monoclinic PtNiGeSi [P2<sub>1</sub>, #4] (+3% equibiaxial strain in (100)) was studied in GGA-PBEsol, where its electronic density of states at the Fermi level N(E<sub>F</sub>) equals 0.461 states/eV per atom, its energy difference ΔE with respect to the unstrained lattice equals 9.086 meV per atom and its average in-plane normal stress (+ tensile, − compressive) equals 3.633 GPa.
Within BLYP, rhombohedral Ga<sub>2</sub>PSb [R-3m, #166] is found to have an electronic density of states at the Fermi level N(E<sub>F</sub>) of 0.533 states/eV per atom and a mean magnitude of the group velocity on the Fermi surface of 9.800 10⁵ m/s.
rhombohedral Hg<sub>2</sub>TeS [R-3m, #166] (same cell size and shape as Pb<sub>2</sub>TeS) was studied in revPBE, where its electronic density of states at the Fermi level N(E<sub>F</sub>) equals 0.760 states/eV per atom.
Within GGA-PBE, cubic tin germanide SnGe [F-43m, #216] (at 6 GPa) is found to have an electronic density of states at the Fermi level N(E<sub>F</sub>) of 0.009 states/eV per atom.